Computed values

Q: What does a collision-limit estimate on CCSD(T)//PBE0-D3(BJ) give for the gas-phase reaction BMe2(CF3) → BMe(CF3) + Me (remark: not checked against measurements)?
A: The log10 of an upper bound on the high-pressure rate constant in s⁻¹ (200 °C) is -31.0, the log10 of an upper bound on the high-pressure rate constant in s⁻¹ (300 °C) is -22.3 and the log10 of an upper bound on the high-pressure rate constant in s⁻¹ (400 °C) is -16.3.

Task: estimate the a collision-limit estimate on ωB97M-V//PBE0-D3(BJ) result for the gas-phase reaction IrCp(CO)(thf) → IrCp(thf) + CO (thf: tetrahydrofuran) (remark: not checked against measurements).
Answer: log10 of an upper bound on the high-pressure rate constant in s⁻¹ (200 °C) -9.5, log10 of an upper bound on the high-pressure rate constant in s⁻¹ (300 °C) -4.6 and log10 of an upper bound on the high-pressure rate constant in s⁻¹ (400 °C) -1.1

Task: estimate the a collision-limit estimate on PBE0-D3(BJ) result for the gas-phase reaction MoO2Cl2(NH2Me) → MoO2Cl2 + MeNH2 (remark: not checked against measurements).
Answer: log10 of an upper bound on the high-pressure rate constant in s⁻¹ (200 °C) 9.3, log10 of an upper bound on the high-pressure rate constant in s⁻¹ (300 °C) 10.9 and log10 of an upper bound on the high-pressure rate constant in s⁻¹ (400 °C) 12.0

Q: What does a collision-limit estimate on CCSD(T)//PBE0-D3(BJ) give for the gas-phase reaction YCp3(NHMe2) → YCp3 + HNMe2 (remark: not checked against measurements)?
A: The log10 of an upper bound on the high-pressure rate constant in s⁻¹ (200 °C) is 9.6, the log10 of an upper bound on the high-pressure rate constant in s⁻¹ (300 °C) is 11.1 and the log10 of an upper bound on the high-pressure rate constant in s⁻¹ (400 °C) is 12.1.

Task: estimate the a collision-limit estimate on PBE0-D3(BJ) result for the gas-phase reaction TeH(iPr) → TeH + iPr (remark: not checked against measurements; spin-orbit coupling is treated only roughly).
Answer: log10 of an upper bound on the high-pressure rate constant in s⁻¹ (200 °C) -3.8, log10 of an upper bound on the high-pressure rate constant in s⁻¹ (300 °C) -0.1 and log10 of an upper bound on the high-pressure rate constant in s⁻¹ (400 °C) 2.5

Task: estimate the a collision-limit estimate on CCSD(T)//PBE0-D3(BJ) result for the gas-phase reaction AlCl2(OMe) → AlCl2 + OMe (remark: not checked against measurements).
Answer: log10 of an upper bound on the high-pressure rate constant in s⁻¹ (200 °C) -34.2, log10 of an upper bound on the high-pressure rate constant in s⁻¹ (300 °C) -25.0 and log10 of an upper bound on the high-pressure rate constant in s⁻¹ (400 °C) -18.6

Q: What does a collision-limit estimate on ωB97M-V//PBE0-D3(BJ) give for the gas-phase reaction SbMe2I → SbMe2 + I (remark: not checked against measurements)?
A: The log10 of an upper bound on the high-pressure rate constant in s⁻¹ (200 °C) is -8.1, the log10 of an upper bound on the high-pressure rate constant in s⁻¹ (300 °C) is -3.9 and the log10 of an upper bound on the high-pressure rate constant in s⁻¹ (400 °C) is -0.9.

Task: estimate the a collision-limit estimate on r2SCAN-D4//PBE0-D3(BJ) result for the gas-phase reaction Co(guan)2 → Co(guan) + guan (guan: N,N'-diisopropyl-2-dimethylamidoguanidinato) (remark: not checked against measurements; a ground state's spin is unsure).
Answer: log10 of an upper bound on the high-pressure rate constant in s⁻¹ (200 °C) -22.1, log10 of an upper bound on the high-pressure rate constant in s⁻¹ (300 °C) -14.5 and log10 of an upper bound on the high-pressure rate constant in s⁻¹ (400 °C) -9.1

Q: What does a collision-limit estimate on PBE0-D3(BJ) give for the gas-phase reaction WCl4(NH2)2 → WCl4(NH2) + NH2 (remark: not checked against measurements)?
A: The log10 of an upper bound on the high-pressure rate constant in s⁻¹ (200 °C) is -3.1, the log10 of an upper bound on the high-pressure rate constant in s⁻¹ (300 °C) is 0.8 and the log10 of an upper bound on the high-pressure rate constant in s⁻¹ (400 °C) is 3.5.

Q: What does a collision-limit estimate on ωB97M(2)//PBE0-D3(BJ) give for the gas-phase reaction BH2(SiMe3) → BH2 + SiMe3 (remark: not checked against measurements)?
A: The log10 of an upper bound on the high-pressure rate constant in s⁻¹ (200 °C) is -22.4, the log10 of an upper bound on the high-pressure rate constant in s⁻¹ (300 °C) is -15.4 and the log10 of an upper bound on the high-pressure rate constant in s⁻¹ (400 °C) is -10.5.

Task: estimate the a collision-limit estimate on PBE0-D3(BJ) result for the gas-phase reaction Mn2(CO)10 → 2 Mn(CO)5 (remark: not checked against measurements; the dimer is a loose pair).
Answer: log10 of an upper bound on the high-pressure rate constant in s⁻¹ (200 °C) 3.4, log10 of an upper bound on the high-pressure rate constant in s⁻¹ (300 °C) 6.5 and log10 of an upper bound on the high-pressure rate constant in s⁻¹ (400 °C) 8.7

Q: What does a collision-limit estimate on CCSD(T)//PBE0-D3(BJ) give for the gas-phase reaction La(vinyl)3 → La(vinyl)2 + vinyl (remark: not checked against measurements; the program warned about an electronic state)?
A: The log10 of an upper bound on the high-pressure rate constant in s⁻¹ (200 °C) is -17.5, the log10 of an upper bound on the high-pressure rate constant in s⁻¹ (300 °C) is -11.2 and the log10 of an upper bound on the high-pressure rate constant in s⁻¹ (400 °C) is -6.7.

Task: estimate the a collision-limit estimate on r2SCAN-D4//PBE0-D3(BJ) result for the gas-phase reaction Zr(CF3)Cl3 → ZrCl3 + CF3 (remark: not checked against measurements).
Answer: log10 of an upper bound on the high-pressure rate constant in s⁻¹ (200 °C) -9.5, log10 of an upper bound on the high-pressure rate constant in s⁻¹ (300 °C) -4.5 and log10 of an upper bound on the high-pressure rate constant in s⁻¹ (400 °C) -1.1

Q: What does a collision-limit estimate on ωB97M-V//PBE0-D3(BJ) give for the gas-phase reaction AlMe2(NiPr2) → AlMe2 + NiPr2 (remark: not checked against measurements)?
A: The log10 of an upper bound on the high-pressure rate constant in s⁻¹ (200 °C) is -23.8, the log10 of an upper bound on the high-pressure rate constant in s⁻¹ (300 °C) is -16.2 and the log10 of an upper bound on the high-pressure rate constant in s⁻¹ (400 °C) is -10.9.

Task: estimate the a collision-limit estimate on PBE0-D3(BJ) result for the gas-phase reaction TeCl(OEt) → TeCl + OEt (remark: not checked against measurements; spin-orbit coupling is treated only roughly).
Answer: log10 of an upper bound on the high-pressure rate constant in s⁻¹ (200 °C) -4.2, log10 of an upper bound on the high-pressure rate constant in s⁻¹ (300 °C) -0.3 and log10 of an upper bound on the high-pressure rate constant in s⁻¹ (400 °C) 2.5

Task: estimate the a collision-limit estimate on r2SCAN-D4//PBE0-D3(BJ) result for the gas-phase reaction Ru(C6H6)(chd) → Ru(chd) + C6H6 (chd: 1,3-cyclohexadiene) (remark: not checked against measurements).
Answer: log10 of an upper bound on the high-pressure rate constant in s⁻¹ (200 °C) -15.0, log10 of an upper bound on the high-pressure rate constant in s⁻¹ (300 °C) -9.1 and log10 of an upper bound on the high-pressure rate constant in s⁻¹ (400 °C) -5.0

Q: What does a collision-limit estimate on ωB97M(2)//PBE0-D3(BJ) give for the gas-phase reaction Mo(EtCp)2H2 → Mo(EtCp)2H + H (remark: not checked against measurements)?
A: The log10 of an upper bound on the high-pressure rate constant in s⁻¹ (200 °C) is -15.0, the log10 of an upper bound on the high-pressure rate constant in s⁻¹ (300 °C) is -9.4 and the log10 of an upper bound on the high-pressure rate constant in s⁻¹ (400 °C) is -5.5.

Q: What does a collision-limit estimate on PBE0-D3(BJ) give for the gas-phase reaction Si(NMe2) → Si + NMe2 (remark: not checked against measurements)?
A: The log10 of an upper bound on the high-pressure rate constant in s⁻¹ (200 °C) is -24.3, the log10 of an upper bound on the high-pressure rate constant in s⁻¹ (300 °C) is -17.1 and the log10 of an upper bound on the high-pressure rate constant in s⁻¹ (400 °C) is -12.0.

Task: estimate the a collision-limit estimate on CCSD(T)//PBE0-D3(BJ) result for the gas-phase reaction TaF4(NEt2) → TaF3(NEt2) + F (remark: not checked against measurements).
Answer: log10 of an upper bound on the high-pressure rate constant in s⁻¹ (200 °C) -47.5, log10 of an upper bound on the high-pressure rate constant in s⁻¹ (300 °C) -36.1 and log10 of an upper bound on the high-pressure rate constant in s⁻¹ (400 °C) -28.1

Q: What does a collision-limit estimate on r2SCAN-D4//PBE0-D3(BJ) give for the gas-phase reaction AsMe2(NMe2) → AsMe2 + NMe2 (remark: not checked against measurements)?
A: The log10 of an upper bound on the high-pressure rate constant in s⁻¹ (200 °C) is -4.0, the log10 of an upper bound on the high-pressure rate constant in s⁻¹ (300 °C) is 0.1 and the log10 of an upper bound on the high-pressure rate constant in s⁻¹ (400 °C) is 2.9.

Task: estimate the a collision-limit estimate on PBE0-D3(BJ) result for the gas-phase reaction InCl(NMe2)2 → In(NMe2)2 + Cl (remark: not checked against measurements; a structure keeps a stray imaginary mode).
Answer: log10 of an upper bound on the high-pressure rate constant in s⁻¹ (200 °C) -25.2, log10 of an upper bound on the high-pressure rate constant in s⁻¹ (300 °C) -17.8 and log10 of an upper bound on the high-pressure rate constant in s⁻¹ (400 °C) -12.6

Task: estimate the a collision-limit estimate on CCSD(T)//PBE0-D3(BJ) result for the gas-phase reaction PCl2I → PCl2 + I (remark: not checked against measurements).
Answer: log10 of an upper bound on the high-pressure rate constant in s⁻¹ (200 °C) -3.9, log10 of an upper bound on the high-pressure rate constant in s⁻¹ (300 °C) -0.4 and log10 of an upper bound on the high-pressure rate constant in s⁻¹ (400 °C) 2.0

Task: estimate the a collision-limit estimate on r2SCAN-D4//PBE0-D3(BJ) result for the gas-phase reaction Zr(OMe)3(SH) → Zr(OMe)3 + SH (remark: not checked against measurements).
Answer: log10 of an upper bound on the high-pressure rate constant in s⁻¹ (200 °C) -23.2, log10 of an upper bound on the high-pressure rate constant in s⁻¹ (300 °C) -15.9 and log10 of an upper bound on the high-pressure rate constant in s⁻¹ (400 °C) -10.8

Task: estimate the a collision-limit estimate on r2SCAN-D4//PBE0-D3(BJ) result for the gas-phase reaction [Li(OMe)]2 → 2 Li(OMe) (remark: not checked against measurements).
Answer: log10 of an upper bound on the high-pressure rate constant in s⁻¹ (200 °C) -9.3, log10 of an upper bound on the high-pressure rate constant in s⁻¹ (300 °C) -4.8 and log10 of an upper bound on the high-pressure rate constant in s⁻¹ (400 °C) -1.6